Q: What does r²SCAN give for Gd2CoAl4Ge2 (space group I4/mmm)?
A: The zz component of the Ge electric-field-gradient tensor in its principal axis system is 2.03 ×10²¹ V/m², the Ge quadrupolar asymmetry parameter ηQ is 0.06, the absolute value of the nuclear quadrupole coupling constant of germanium is 9.60 MHz and the highest ν_NQR(Ge) is 1.60 MHz.

Q: What does r²SCAN+rVV10 give for AgSnGeTe3 (space group P2_1/m, #11)?
A: The Drude plasma energy ħΩ_p is 3.10 eV, the square root of the mean-square Fermi velocity is 5.95 ×10⁵ m/s, the ρ0λ product is 32.5 ×10⁻¹⁶ Ω m², the ωp,min is 1.05 eV, the max. plasma freq. is 4.12 eV and the resistivity scaling figure of merit ρλ for the best axis is 18.8 ×10⁻¹⁶ Ω m².

Task: estimate the r²SCAN+rVV10 result for C10H17Cl3CuN4O (space group P-1, #2).
Answer: absolute value of the nuclear quadrupole coupling constant of oxygen 8.51 MHz and highest ν_NQR(O) 2.33 MHz

Task: estimate the r²SCAN+rVV10 result for Na2SrP2S6·8H2O (space group C2/c, #15).
Answer: mh* at 2° from [101] 5.8 m_0, mh* at 5° from [10−1] 15 m_0 and hole effective mass along the b axis 17 m_0

Task: estimate the r²SCAN result for the Ti-Ta-Ir compound Ti6TaIr5 (space group Cmmm, #65).
Answer: width of the energy range where the principal components of Re ε differ in sign 0.00 eV and avg. Im ε_inter for λ from 800 to 2500 nm 44

Task: estimate the r²SCAN result for the cesium copper magnesium sulfide CsCuMgS2 (space group Cmme, #67).
Answer: r2SCAN band gap without spin-orbit coupling 2.36 eV

Task: estimate the r²SCAN result for the La-Y-Cu compound La2YCu9 (space group R-3m, #166).
Answer: PDOS(EF) of lanthanum 5d orbitals per eV per atom of La 1.19, PDOS(EF) of lanthanum 4f orbitals per eV per atom of La 0.16, PDOS(EF) of yttrium 4d orbitals per eV per atom of Y 1.28 and PDOS(EF) of copper 3d orbitals per eV per atom of Cu 0.12

Q: What does HSE give for LiH2At (space group Cmcm, #63)?
A: The theoretical min. direct gap is 5.33 eV, the theoretical band gap with SOC is 4.33 eV and the theoretical minimum direct band gap with spin-orbit coupling is 4.59 eV.

Q: What does r²SCAN give for the Hf-Co-Pd-Zn compound HfCoPdZn (space group F-43m, #216)?
A: The G-modulus is 57.9 GPa, the Young's modulus E is 155 GPa, the Poisson's ratio ν is 0.34, the calculated density is 11.4 g/cm³, the bulk modulus under hydrostatic loading is 157 GPa and the universal anisotropy is 0.88.

Task: estimate the r²SCAN result for the Pd-Sn-Bi compound Pd8Sn2Bi (space group Immm, #71).
Answer: average volume per atom 17.3 Å³ per atom

Q: What does r²SCAN give for La2GaGe2 (space group C2/m)?
A: The ε2 at 3 eV excluding the intraband (Drude) term is 16 and the ε2 at 5 eV excluding the intraband (Drude) term is 9.1.

Q: What does r²SCAN give for the zirconium palladium telluride Zr2Pd9Te (space group P4/mmm, #123)?
A: The ε2 at 3 eV excluding the intraband (Drude) term is 16 and the ε2 at 5 eV excluding the intraband (Drude) term is 8.9.

Task: estimate the r²SCAN+rVV10 result for SiAs4Te7 (space group P-3m1, #164).
Answer: G-modulus 26.7 GPa, Young's modulus E 64.8 GPa, Poisson's ratio ν 0.22, calculated density 6.17 g/cm³, bulk modulus under hydrostatic loading 34.0 GPa and universal anisotropy 1.8

Task: estimate the r²SCAN+rVV10 result for KSrPS4 (space group Pnma, #62).
Answer: stiffness coefficient c44 9.1 GPa, stiffness coefficient c55 1.0 GPa and stiffness coefficient c66 14.0 GPa

Q: What does r²SCAN give for the Y-Ni-Al compound YNiAl6 (space group P4/mmm, #123)?
A: The product of resistivity and electron mean free path along the least favourable axis is 24.7 ×10⁻¹⁶ Ω m².

Q: What does r²SCAN+U shifted to the HSE06 gap give for the nickel manganese chloride NiMn3Cl8 (space group C222, #21)?
A: The direct absorption edge (α = 1 μm⁻¹) is 3.99 eV, the theoretical absorption onset relative to the band gap is 0.17 eV, the direct absorption edge (α = 10 μm⁻¹) is 5.70 eV, the coefficient of direct absorption for 589 nm light is 0.00 per μm and the ideal PCE at 0.5 μm absorber thickness (direct transitions only) is 0.1 %.

Task: estimate the r²SCAN result for the Ba-Au-Al-Sn compound Ba2Au3Al4Sn (space group P-4m2, #115).
Answer: real relative permittivity (n² − k²) at 633 nm -5.4 and ε2 at 633 nm 17

Q: What does r²SCAN give for the lithium protactinium hafnium selenide Li3PaHf2Se6 (space group C2/m, #12)?
A: The minimum Li–Se interatomic distance is 2.65 angstrom, the minimum Hf–Se interatomic distance is 2.70 angstrom and the minimum Pa–Se interatomic distance is 2.85 angstrom.

Task: estimate the r²SCAN result for the 99Ru Mössbauer spectrum of MgRuSbO6 (space group P4_2nm, #102).
Answer: Ru IS vs. Ru metal 0.05 mm/s, Ru quadrupole coupling constant 0.16 mm/s, zz component of the Ru electric-field-gradient tensor in its principal axis system 2.10 ×10²¹ V/m² and Ru quadrupolar asymmetry parameter ηQ 0.28

Q: What does r²SCAN give for the iron nickel indium carbide FeNi2InC (space group P4/mmm, #123)?
A: The max. atomic-sphere spin moment ms is 2.09 μB.

Task: estimate the r²SCAN result for RhSBr (space group F-43m, #216).
Answer: r2SCAN band gap without spin-orbit coupling 1.13 eV

Q: What does r²SCAN give for the niobium sulfide Nb21S8 (space group I4/m, #87)?
A: The E_f is -0.67 eV atom⁻¹.

Task: estimate the r²SCAN result for Ti4GaSn (space group C2/m).
Answer: E_f -0.36 eV atom⁻¹

Q: What does r²SCAN give for the zirconium sulfide Zr2S3 (space group P-31c, #163)?
A: The DOS(EF) is 0.41 per eV per atom.

Task: estimate the r²SCAN+U result for β-NaTiP2O7.
Answer: average Bader volume of Na 8.6 Å^3, average Bader volume of Ti 8.3 Å^3, average Bader volume of P 2.8 Å^3 and average Bader volume of O 15.8 Å^3

Task: estimate the r²SCAN with spin–orbit coupling result for CuAuSeS3 (space group P2_1/m, #11).
Answer: spin splitting ΔEVB 0.00 meV, coefficient α of the SOC-induced valence-band spin splitting 0.00 eV Å, conduction-band spin splitting 0.00 meV and conduction band spin splitting parameter αc 0.00 eV Å

Task: estimate the r²SCAN+rVV10 shifted to the HSE06 gap result for Tl2UO2F4 (space group C2/m, #12).
Answer: direct absorption edge (α = 1 μm⁻¹) 4.08 eV, theoretical absorption onset relative to the band gap 0.12 eV, direct absorption edge (α = 10 μm⁻¹) 5.92 eV, coefficient of direct absorption for 589 nm light 0.00 per μm and ideal PCE at 0.5 μm absorber thickness (direct transitions only) 0.0 %

Q: What does r²SCAN+rVV10 give for C21H19N3O4 (space group P1, #1)?
A: The average Bader volume of C is 9.6 Å^3, the average Bader volume of H is 5.9 Å^3, the average Bader volume of O is 16.1 Å^3 and the average Bader volume of N is 14.5 Å^3.

Task: estimate the r²SCAN+U shifted to the HSE06 gap result for CaTi2O4-type MgCr2O4.
Answer: long-wavelength limit of the optical refractive index n∞ 2.10, high-frequency dielectric constant ε∞ 4.43, refractive index at 589 nm 2.15, birefringence Δn at long wavelengths 0.020, birefringence (λ = 589 nm) 0.024 and νd 31
Experiment gives MgCr2O4 (picrochromite, cubic, Fd-3m) a refractive index of 2 (at 589 nm).

Task: estimate the r²SCAN result for the La-Pt-Au compound La8PtAu2 (space group C2/m, #12).
Answer: bulk modulus K 41 GPa

Q: What does r²SCAN give for the V-Co-Pd-Pt compound VCoPdPt (space group I-4m2, #119)?
A: The E_f is -0.29 eV atom⁻¹.

Q: What does r²SCAN give for the Ta-V-W compound Ta2VW (space group Fm-3m, #225)?
A: The G-modulus is 86.4 GPa, the Young's modulus E is 227 GPa, the Poisson's ratio ν is 0.31, the calculated density is 14.9 g/cm³, the bulk modulus under hydrostatic loading is 203 GPa and the universal anisotropy is 0.01.